compound & symmetry & case & theory & remark & result \\
\hline
yttrium diboride (YB$_2$) & - & (11-20) film, thickness ≈ 12 Å, Sc substituted for the outermost Y & PBEsol & - & density of states N(E) averaged over approximately E$_F$ ± 0.2 eV 0.358 states/eV per atom \\
tetragonal MoGeSi & I4mm, no. 107 & (110) face, 9.3 Å thick film & PBE & - & density of states N(E) averaged over approximately E$_F$ ± 0.2 eV 0.555 states/eV per atom \\
PdNiGe2 & Pmm2 & (110) surface, 4.8 Å film & PBE & doubtful & density of states N(E) averaged over approximately E$_F$ ± 0.2 eV 0.321 states/eV per atom \\
trigonal GePb$_3$C$_3$Sn & P3m1, no. 156 & (11-20) face, 5.9 Å thick film & PBEsol & - & density of states N(E) averaged over approximately E$_F$ ± 0.2 eV 0.377 states/eV per atom \\
MoPt2-type Ni$_2$V & - & (001) face, 3.8 Å thick film & r2SCAN & - & density of states N(E) averaged over approximately E$_F$ ± 0.2 eV 1.852 states/eV per atom \\
tetragonal AlCrMo & I4mm, no. 107 & - & PBE & - & density of states N(E) averaged over approximately E$_F$ ± 0.2 eV 0.881 states/eV per atom; mean magnitude of the group velocity on the Fermi surface 2.797 10⁵ m/s \\
WGeSi & P4/nmm & (100) surface, 11.4 Å film & PBEsol & - & density of states N(E) averaged over approximately E$_F$ ± 0.2 eV 0.526 states/eV per atom \\
trigonal titanium disulphide (TiS$_2$) & P-3m1, no. 164 & sheet, thickness 1 layer & WC & doubtful & density of states N(E) averaged over approximately E$_F$ ± 0.2 eV 0.163 states/eV per atom \\
SnAuCu & - & (001) film, thickness ≈ 13 Å, In substituted for the outermost Sn & PBEsol & - & density of states N(E) averaged over approximately E$_F$ ± 0.2 eV 0.405 states/eV per atom \\
trigonal Sn$_2$AgAu & P-3m1, no. 164 & (10-10) face, 14.9 Å thick film & PBEsol & - & density of states N(E) averaged over approximately E$_F$ ± 0.2 eV 0.413 states/eV per atom \\
L10 NiFe & P4/mmm & (110) surface, 3.5 Å film & RPBE & - & density of states N(E) averaged over approximately E$_F$ ± 0.2 eV 0.954 states/eV per atom; spin polarisation in the vicinity of the Fermi level -68.20 %; maximum spin magnetic moment on a single atom 2.985 Bohr magnetons \\
RuCo3Al4 & P4/mmm & (110) surface, 4.1 Å film & PBEsol & - & density of states N(E) averaged over approximately E$_F$ ± 0.2 eV 1.568 states/eV per atom \\
monoclinic nickel trialuminide (NiAl$_3$) & C2/m, no. 12 & (010) face, 5.6 Å thick film & LDA & doubtful: the average over energy may be far from the value at the Fermi level itself, and can even change the other way & density of states N(E) averaged over approximately E$_F$ ± 0.2 eV 0.561 states/eV per atom \\
elemental gallium-I & - & - & PBEsol & - & density of states N(E) averaged over approximately E$_F$ ± 0.2 eV 0.228 states/eV per atom; mean magnitude of the group velocity on the Fermi surface 7.418 10⁵ m/s \\
monoclinic Zr$_2$SiGe & P2$_1$/m, no. 11 & (010) face, 5.8 Å thick film & r2SCAN & - & density of states N(E) averaged over approximately E$_F$ ± 0.2 eV 0.350 states/eV per atom \\
titanium(IV) carbide (TiC) & - & (001) film, approximately 13 Å thick & PBE & - & density of states N(E) averaged over approximately E$_F$ ± 0.2 eV 0.143 states/eV per atom \\